First-principles data

DD-PBE0 on HSE06 geometries gives the complex formed by a Sc-on-Hf substitution and a Zr-on-Hf substitution (Sc_Hf–Zr_Hf) in m-hafnium dioxide (charge 0, spin 1/2, about C1 symmetry, nucleus: Sc with 7 O at 2.06 to 2.33 Å, part of the defect, 2.19 Å from the atom with the most spin) (remark: transition-metal guests' couplings missed their lab check) an a_iso(⁴⁵Sc) of -11.4 MHz and an anisotropic hyperfine constant b of ⁴⁵Sc (A∥ = a + 2b) of -0.32 MHz.
HSE06 hybrid DFT gives a Sc-on-Si substitution (Sc_Si) in 4H-silicon carbide (4H polytype, charge 0, spin 1/2, on the quasi-cubic site of Si, about Cs symmetry, nucleus: Sc with 4 C at 2.10 to 2.16 Å, part of the defect, 2.16 Å from the atom with the most spin) (remark: transition-metal guests' couplings missed their lab check) an a_iso(⁴⁵Sc) of 14.4 MHz and an anisotropic hyperfine constant b of ⁴⁵Sc (A∥ = a + 2b) of 31.4 MHz.